{"compound": "the reaction Ni(CH2CHCH2)(Cp)* → Ni(CH2CHCH2)* + (Cp)* on Si-terminated NiSi2(111) precovered with 15.6 Ni per nm²", "system": "1.15 nm² cell", "method": "harmonic transition-state theory on r2SCAN+rVV10//rev-vdW-DF2", "remark": "the same calculation in rev-vdW-DF2 missed its lab check on clean surfaces' barriers; close to its periodic image, so may depend on the cell's size; may be too fast, as any rise to the separated fragments isn't counted", "log10 of the rate constant of the forward reaction in s⁻¹ at 200 °C": 10.2, "log10 of the rate constant of the forward reaction in s⁻¹ at 300 °C": 10.8, "log10 of the rate constant of the forward reaction in s⁻¹ at 400 °C": 11.2, "log10 of the reactive uptake coefficient per gas-surface collision at T = 300 °C": 0.0}
{"compound": "RuOF₄* → RuOF₃* + F* on Ru(0001) precovered with 11.8 F/nm²", "system": "1.02 nm² cell", "method": "harmonic transition-state theory on RPBE//rev-vdW-DF2", "remark": "may be too fast, as any rise to the separated fragments isn't counted; the reactant is unbound in this method, so this means little", "log10 of the rate constant of the forward reaction in s⁻¹ at 200 °C": -26.6, "log10 of the rate constant of the forward reaction in s⁻¹ at 300 °C": -20.2, "log10 of the rate constant of the forward reaction in s⁻¹ at 400 °C": -15.8}
{"compound": "reaction Ir(EtCp)(cod)* → Ir(cyclo[C(CHCH3)CHCHCHCH])(cod)* + H* on Ir(211) precovered with 7.7 NH per nm²", "system": "1.82 nm² cell, cod: 1,5-cyclooctadiene", "method": "harmonic transition-state theory on optB88-vdW//rev-vdW-DF2", "remark": "the same calculation in rev-vdW-DF2 missed its lab check on clean surfaces' barriers; an adsorbed state may be short-lived; may be too fast, as any rise to the separated fragments isn't counted", "log10 of the rate constant of the forward reaction in s⁻¹ at 200 °C": -1.6, "log10 of the rate constant of the forward reaction in s⁻¹ at 300 °C": 1.0, "log10 of the rate constant of the forward reaction in s⁻¹ at 400 °C": 2.8}
{"compound": "the reaction HCl* + O* → OH* + Cl* on Al/Cu-terminated θ-CuAl2(101)", "method": "harmonic transition-state theory on optB88-vdW//rev-vdW-DF2", "remark": "the same calculation in rev-vdW-DF2 missed its lab check on barriers", "log10 of the site-normalized forward rate constant in s⁻¹ at unit coverages, 200 °C": 10.6, "log10 of the site-normalized forward rate constant in s⁻¹ at unit coverages, 300 °C": 10.7, "log10 of the site-normalized forward rate constant in s⁻¹ at unit coverages, 400 °C": 10.8, "lg(k_rev/s⁻¹) at 300 °C, site-normalised, unit coverages": 5.9}
{"compound": "dissociation of adsorbed CH₃NCH into adsorbed CH₃NC and H on Ni(111)", "method": "harmonic transition-state theory on optB88-vdW//rev-vdW-DF2", "remark": "the same calculation in rev-vdW-DF2 missed its lab check on barriers", "log10 of the rate constant of the forward reaction in s⁻¹ at 200 °C": 6.6, "log10 of the rate constant of the forward reaction in s⁻¹ at 300 °C": 7.9, "log10 of the rate constant of the forward reaction in s⁻¹ at 400 °C": 8.8, "lg(k_rev/s⁻¹) at 300 °C, site-normalised, unit coverages": 3.6}
{"compound": "elementary step CHCHCCHO* + O* → CHCHCCO* + OH* on Rh(100)", "method": "harmonic transition-state theory on rev-vdW-DF2", "remark": "this method missed its lab check on barriers", "log10 of the site-normalized forward rate constant in s⁻¹ at unit coverages, 200 °C": -2.2, "log10 of the site-normalized forward rate constant in s⁻¹ at unit coverages, 300 °C": 0.5, "log10 of the site-normalized forward rate constant in s⁻¹ at unit coverages, 400 °C": 2.3, "lg(k_rev/s⁻¹) at 300 °C, site-normalised, unit coverages": 0.8}
{"compound": "MoSi₂(110) surface step CH₂CHCHC(a) → CHCHCHC(a) + H(a) (tetragonal phase, Mo/Si-terminated)", "method": "harmonic transition-state theory on RPBE//rev-vdW-DF2", "log10 of the rate constant of the forward reaction in s⁻¹ at 200 °C": 5.6, "log10 of the rate constant of the forward reaction in s⁻¹ at 300 °C": 6.9, "log10 of the rate constant of the forward reaction in s⁻¹ at 400 °C": 7.9, "lg(k_rev/s⁻¹) at 300 °C, site-normalised, unit coverages": 8.1}
{"compound": "the reaction Mo(PhEt)* + O* → Mo(cyclo[C(CHCH3)CHCHCHCHCH])* + OH* on Mo(321)", "system": "PhEt: ethylbenzene", "method": "harmonic transition-state theory on rev-vdW-DF2", "remark": "this method missed its lab check on barriers; an adsorbate's ring lies on the surface, and has nearly left its metal", "log10 of the site-normalized forward rate constant in s⁻¹ at unit coverages, 200 °C": -4.0, "log10 of the site-normalized forward rate constant in s⁻¹ at unit coverages, 300 °C": -1.0, "log10 of the site-normalized forward rate constant in s⁻¹ at unit coverages, 400 °C": 1.1}